## InSb:S (F-43m, N_S = 9.0×10²⁰ cm⁻³, 6.25% of Sb sites), periodic array of neutral dopants, at the undoped r2SCAN+rVV10 lattice, no spin-orbit coupling
TASK on r2SCAN geometries results
remark: not checked against measurements; the sampled k-points may miss some valleys
EF relative to the CB edge (undoped host, equal number of excess electrons, jellium countercharge): 1.116 eV

## wurtzite-phase CdSe (P6_3mc) with an In concentration of 4.9×10²⁰ cm⁻³ (2.78% of the Cd sites), periodic array of neutral dopants, at the undoped r2SCAN+rVV10 lattice, no spin-orbit coupling
TASK on r2SCAN geometries results
remark: not checked against measurements
rigid-band EF − E_CBM of the pure host at equal electron concentration: 0.955 eV
DOS(EF) of the pristine host under equivalent rigid-band electron doping: 1.1e+21 per eV per cm³

## cubic BN (F-43m) doped with S on 1.56% of the N sites (1.3×10²¹ cm⁻³), periodic array of neutral dopants, at the undoped r2SCAN lattice, no spin-orbit coupling
DFT (r2SCAN) results
remark: not checked against measurements
Fermi level position above the CBM: 0.460 eV

## InGaZnO4 (R3m) with V on 11.1% of the Zn sites (1.4×10²¹ cm⁻³), crystal with Ga and Zn in separate layers, periodic array of neutral dopants, at the undoped r2SCAN lattice, no spin-orbit coupling
DFT (r2SCAN) results
remark: not checked against measurements
Fermi level position above the CBM: 1.300 eV

## Zn₂SnO₄ (P₄₁₂₂) with 12.5% Sb substitution for Sn (1.5×10²¹ cm⁻³), periodic array of neutral dopants, at the undoped r2SCAN lattice, no spin-orbit coupling
DFT (r2SCAN) results
remark: not checked against measurements
rigid-band EF − E_CBM of the pure host at equal electron concentration: 1.380 eV
DOS(EF) of the pristine host under equivalent rigid-band electron doping: 2.2e+21 per eV per cm³

## CdTe (F-43m) with Br on 1.56% of the Te sites (2.3×10²⁰ cm⁻³), periodic array of neutral dopants, at the undoped r2SCAN+rVV10 lattice, no spin-orbit coupling
LAK on r2SCAN geometries results
remark: not checked against measurements
Fermi level position above the CBM: 0.712 eV

## heavily cerium-doped In₂O₃ (Ia-3) with 6.25% indium-site substitution (1.9×10²¹ cm⁻³), periodic array of neutral dopants, site beside 6 O, at the undoped r2SCAN lattice, site symmetry 2, no spin-orbit coupling
TASK on r2SCAN geometries results
remark: not checked against measurements; another form is close in energy, and other methods may prefer it; dopant states pin the Fermi level, so the carrier count is an estimate
Fermi level position above the CBM: 0.804 eV

## GaP (F-43m) with Se on 3.12% of the P sites (7.7×10²⁰ cm⁻³), periodic array of neutral dopants, at the undoped r2SCAN lattice, no spin-orbit coupling
HSE06 on r2SCAN geometries results
remark: not checked against measurements
rigid-band EF − E_CBM of the pure host at equal electron concentration: 0.228 eV
DOS(EF) of the pristine host under equivalent rigid-band electron doping: 5.3e+21 per eV per cm³